Calculated properties

Compound & Space group & System & Theory & Result \\
\hline
Mo$_{3}$W & Cmmm & -1.5% [010] uniaxial strain & DFT (r2SCAN) & lowest zone-center optical phonon frequency (negative if imaginary) 101.7 cm⁻¹ \\
MoWS$_{4}$ & P-6m2 & +2.25% biaxial strain parallel to (0001), zero out-of-plane strain & PBE+D3(BJ) & lowest zone-center optical phonon frequency (negative if imaginary) 29.30 cm⁻¹; ⟨ε$_{∞}$⟩ 12.38 \\
ScInCu$_{2}$O$_{4}$ & P-3m1 & - & DFT (r2SCAN) & lowest zone-center optical phonon frequency (negative if imaginary) 45.07 cm⁻¹ \\
Mo4S7Se & P3m1 & - & SevenNet-l3i5+D3(BJ) (machine-learned potential) & lowest zone-center optical phonon frequency (negative if imaginary) 13.69 cm⁻¹ \\
SnSi$_{5}$ & P3m1 & - & PET-MAD-S 1.6 (machine-learned potential) & lowest zone-center optical phonon frequency (negative if imaginary) 69.01 cm⁻¹ \\
HgCdPBr & Pmm2 & +1.5% [010] uniaxial strain & DFT-PBEsol & lowest zone-center optical phonon frequency (negative if imaginary) 51.77 cm⁻¹ \\
sodium bismuthide (Na$_{3}$Bi) & Fm-3m & - & DFT-PBEsol & lowest zone-center optical phonon frequency (negative if imaginary) 77.58 cm⁻¹ \\
GaIn$_{2}$AsSb$_{2}$ & P3m1 & under 1.5 GPa pressure & DFT-PBE & lowest zone-center optical phonon frequency (negative if imaginary) 32.56 cm⁻¹ \\